Calculated properties

Within r2SCAN+D4, Rb2BiIO6 (Fm-3m) (remark: doubtful: it includes the strain energy of another functional's geometry) is found to have a formation enthalpy of -1.28 eV/atom. V4NbB4 (I4/m) was studied in r2SCAN+SOC, where its calculated energy band gap equals 0.00 eV. Ir2ZnZr (I4/mmm) was studied in DFT-r2SCAN, where its mean density of states in a window of roughly ±0.4 eV centred on E_F equals 0.204 states/eV per atom and its highest Γ-point phonon frequency of the simulation cell equals 242.6 cm-1. Ga2Si2O7 (C2/m) was studied in DFT-HSE06, where its calculated energy band gap equals 5.69 eV. Within DFT-HSE06, TaPd6Sn (P4/mmm) is found to have a frequency of the lowest Γ-point optical mode (negative values denote imaginary frequencies) of 89.23 cm-1. Pb2Nb2O7 (C2/m) was studied in DFT-PBEsol, where its total (electronic + ionic) dielectric constant equals 28.1. As measured, Pb2Nb2O7 (distorted fluorite, rhombohedral) has a static permittivity of 110 (ceramic, 298 K). Nb4ZnAlC2 (P-6m2) was studied in DFT-PBEsol, where its frequency of the lowest Γ-point optical mode (negative values denote imaginary frequencies) equals 71.67 cm-1. TaNiGa (P-62m) was studied in DFT-PBEsol, where its second-order elastic constant C33 equals 268.4 GPa, its second-order elastic constant C44 equals 125.4 GPa, its Poisson's ratio (Voigt–Reuss–Hill average) equals 0.309, its polycrystalline P-wave velocity equals 5.157 km s⁻¹, its speed of sound (shear waves, polycrystal) equals 2.712 km s⁻¹ and its θ_D from the mean sound velocity equals 375.5 K. CsNa2CuO2 (I4/mmm) was studied in DFT-r2SCAN, where its formation enthalpy equals -1.24 eV/atom. Within mBJ, MgBe3O4 (Cm) is found to have an average electron effective mass of 0.54 mₑ. Within SevenNet-0 (machine-learned potential), 2H-SiGe (at 6 GPa) is found to have a volume of 20.7 Å^3/atom. MgZn3S2Te2 (Pm) was studied in DFT-PBEsol, where its average electron effective mass equals 0.13 mₑ. Within DFT-r2SCAN, Ag2GaInO4 (P-3m1) is found to have an average electron effective mass of 0.32 mₑ. Within TM, CdPt5Sb (P4/mmm) is found to have a volume of 17.1 Å^3/atom. Sc2SnSe2S2 (Cm) was studied in DFT-HSE06, where its volume equals 25.0 Å^3/atom. NaMgTlF4 (I4mm) was studied in B3PW91, where its calculated energy band gap equals 5.25 eV. ZrRuAuZn (Pmmm) was studied in SevenNet-l3i5 (machine-learned potential), where its volume equals 16.9 Å^3/atom. MgCu2GeSe4 (I-42m) (-1.5% uniaxial strain along [001]) was studied in DFT-PBEsol, where its volume equals 22.2 Å^3/atom. SrAl2Te4 (P4/nbm) (-1% biaxial strain in the (110) plane) was studied in DFT-r2SCAN, where its strain component in the direction normal to (110) equals 0.600 %. Within PET-MAD-S 1.6 (machine-learned potential), La3ZnGa2 (P4/mmm) is found to have a second-order elastic constant C44 of 20.39 GPa, a Poisson's ratio (Voigt–Reuss–Hill average) of 0.381, a polycrystalline P-wave velocity of 3.148 km s⁻¹, a speed of sound (shear waves, polycrystal) of 1.380 km s⁻¹ and a θ_D from the mean sound velocity of 155.2 K. InVO4 (Cmcm) (-0.8% uniaxial strain along [100]) was studied in HSE06+BSE, where its E_b^exc of the direct-exciton ground state equals 1.077 eV, its optical gap (lowest bright exciton) equals 3.799 eV and its index of refraction at 589 nm (excitons included) equals 2.097. Within DFT (LDA), AlBAs2 (P-4m2) (+1.5% biaxial strain in the (001) plane) is found to have a calculated minimum vertical band gap of 0.431 eV. Within DFT-r2SCAN, NbPt (Amm2) is found to have a mean density of states in a window of roughly ±0.2 eV centred on E_F of 0.863 states/eV per atom. Within DFT-PBEsol, CaAlIn (I4/mmm) is found to have a formation enthalpy of -0.30 eV/atom.